Computed values

compound; symmetry; theory; result
monoclinic Ba2FeAs2O6; #12; r2SCAN+U; "As-site Vzz -25.0 ×10²¹ V/m²; EFG asymmetry parameter η at the As site 0.12; magnitude of the As quadrupole coupling constant 188 MHz; highest NQR transition frequency for As 94.3 MHz"
triclinic C21H48N3NaZn; #1; r2SCAN+rVV10; electron effective mass 2.40 mₑ
Ba2Ti5O9; Pmm2; r2SCAN+U; "number of electrons in occupied 5p states per Ba atom 5.9; occupied Ba 5p band center relative to the valence band maximum -12.73 eV; number of electrons in occupied 3d states per Ti atom 2.2; occupied Ti 3d band center relative to the valence band maximum -3.67 eV; number of electrons in occupied 2p states per O atom 5.0; occupied O 2p band center relative to the valence band maximum -4.80 eV"
tetragonal La5Ru2Sn; #140; DFT-r2SCAN; "real part of the dielectric constant at a wavelength of 633 nm -0.27; imaginary permittivity ε″ at 633 nm 25"
Ca9Ga10Nb2Si6O42; P1; DFT-r2SCAN; μ0M 0.028 T
monoclinic Sr2Zn3Ga2; #12; DFT-r2SCAN; "N_4d(EF) of Sr in states/(eV·Sr atom) 0.80; N_3d(EF) of Zn in states/(eV·Zn atom) 0.010; N_4s(EF) of Ga in states/(eV·Ga atom) 0.037; N_4p(EF) of Ga in states/(eV·Ga atom) 0.65"
hexagonal K3CaIr2O9; #194; DFT-r2SCAN; "average atomic basin volume of potassium from Bader analysis 18.9 Å^3; average atomic basin volume of calcium from Bader analysis 11.3 Å^3; average atomic basin volume of iridium from Bader analysis 10.5 Å^3; average atomic basin volume of oxygen from Bader analysis 14.9 Å^3"
tetragonal Zr2AlSb3; #115; DFT-r2SCAN; "unscreened Drude plasma energy 3.75 eV; lowest of the three principal unscreened plasma energies 1.58 eV; energy of the lowest-lying plasmon 16.88 eV; total solar absorptance of an opaque surface 52 %; visible light transmittance of a 10 nm film 26 %; spectral width of the hyperbolic regime 0.00 eV"
monoclinic SrIn2(P2O7)2; #15; DFT-r2SCAN; elastic constant C46 -6.3 GPa
orthorhombic ZrCuZn; #71; DFT-r2SCAN; "ε″ (interband, 0.5 eV) 41; ε″ (interband, 0.75 eV) 36; ε″ (interband, 1 eV) 34; ε″ (interband, 1.25 eV) 34; ε″ (interband, 1.5 eV) 37; ε″ (interband, 2 eV) 33"
ScNb6Sn5; R-3m; DFT-r2SCAN; average volume per atom 20.6 Å3/atom
C6H5O3N; P21; r2SCAN+rVV10; electron effective mass 3.40 mₑ
Y5Rh4Ga; P4/mmm; DFT-r2SCAN; ρλ figure of merit along the worst transport axis 19.1 ×10⁻¹⁶ Ω m²
Ba2Sr2Cu3CoO12; Pm; DFT-r2SCAN; "average QTAIM charge of Ba 1.59 e; average QTAIM charge of Sr 1.64 e; average QTAIM charge of Cu 1.39 e; average QTAIM charge of Co 1.76 e; average QTAIM charge of O -1.03 e"
CrFeNi2; P4/mmm; DFT-r2SCAN; "ρλ figure of merit along the worst transport axis 19.4 ×10⁻¹⁶ Ω m²; spin polarization of the current 23 %"
BaIn3Ga; I4mm; DFT-r2SCAN; ρλ figure of merit along the worst transport axis 55.8 ×10⁻¹⁶ Ω m²